Sn2BiTaO6 in Fm-3m was studied in MACE-MPA-0 (machine-learned potential), where its lowest Γ-point phonon frequency excluding acoustic modes (imaginary reported as negative) equals -221.4 cm⁻¹.
Within DFT-r2SCAN, Cd8 Se3 Te5 in Pm (Pm order with 33% unlike pairs) is found to have a formation energy from the elements of -0.62 eV atom⁻¹.